{"formula": "SnCu2BaS2Se2", "sg": "C2", "xc": "DFT (PBEsol)", "density [g cm⁻³]": 5.235, "nearest-neighbor distance averaged over all atoms [angstrom]": 2.439, "lattice constant a [angstrom]": 10.18, "cell parameter along the b axis [angstrom]": 7.388, "c-axis lattice parameter [angstrom]": 6.584, "β (conventional cell) [deg]": 129.2}
{"formula": "W5Ti3", "sg": "Im-3m", "xc": "HSE06 hybrid DFT", "calculated bandgap energy [eV]": 0.00}
{"formula": "RbBeCl3", "sg": "Cmc21", "case": "+0.8% uniaxial strain along [001]", "xc": "HSE06 hybrid DFT", "calculated bandgap energy [eV]": 6.70}
{"formula": "BaTeSe2", "sg": "P4mm", "case": "(001) in-plane biaxial strain of +1%", "xc": "r2SCAN meta-GGA", "ε⊥ (normal to the (001) plane) [%]": -0.356}
{"formula": "ZnAu2AlBa", "sg": "I-4m2", "xc": "DFT-LDA", "formation energy from the elements [eV/atom]": -0.55}
{"formula": "chalcopyrite SnZnP2", "sg": "I-42d", "case": "+3% [110] uniaxial strain", "xc": "PET-OMat-S (machine-learned potential)", "volume per atom [A^3/atom]": 23.6}
{"formula": "AgAlTe2", "sg": "P42/m", "xc": "DFT (PBEsol)", "conduction-band effective mass [m_0]": 1.01}
{"formula": "TlYGeCl6", "sg": "P312", "xc": "DFT-LDA", "compression modulus [GPa]": 24}